Simulation summary

Within r²SCAN+rVV10, the (111) surface of MgIn2Bi in P4/mmm is found to have a work function Φ of 3.93 eV.

a (11-2)-oriented Cu2TeSe2 surface in C2/m was studied in DFT (PBEsol), where its work function Φ equals 4.92 eV.